Simulation summary

HSE03 predicts that cubic ZnPd₂Cu in #225 (biaxially strained by -0.8% in the (110) plane) has a calculated energy gap of 0.00 eV.

r2SCAN gives anatase TiO2 in I41/amd (+1.6% uniaxial strain along [001]) a strain energy of 1.065 meV per atom and a longitudinal stress in uniaxial tension (+) or compression (−) of 1.866 GPa.

PET-OMat-S (machine-learned potential) gives hexagonal ZrAuAl in #186 a wavenumber of the lowest-lying optical phonon at the Brillouin zone centre (negative if imaginary) of 85.06 cm⁻¹.

MACE-MPA-0 (machine-learned potential) predicts that trigonal Mg₃Cu₃S₄Te₂ in #156 has a c44 of 6.75 GPa, a Voigt-Reuss-Hill Poisson ratio ν_VRH of 0.391, a polycrystalline longitudinal elastic wave velocity v_l of 3.877 km s⁻¹, a polycrystalline transverse sound velocity of 1.642 km s⁻¹ and a Debye temperature Θ_D from the average sound velocity of 193.3 K.

MACE-MPA-0 (machine-learned potential) predicts that Gd3GaO in Pm-3m (-3.6% uniaxial strain along [001]) (remark: not the ground state; without LO-TO splitting) has a highest phonon wavenumber at q = 0 (without LO–TO splitting) of 415 cm⁻¹.

r2SCAN predicts that monoclinic In₅GaAs₂Sb₄ in #5 (biaxially strained by +1.5% in the (001) plane) (remark: without LO-TO splitting) has a highest phonon wavenumber at q = 0 (without LO–TO splitting) of 210 cm⁻¹.

PBEsol predicts that tetragonal MgAg₂Cu in #139 (biaxially strained by +1.2% in the (110) plane) (remark: without LO-TO splitting) has a highest phonon wavenumber at q = 0 (without LO–TO splitting) of 263 cm⁻¹.

PBEsol predicts that monoclinic Hf₃ZrB₄ in #8 has an atomic volume of 12.8 Å3/atom.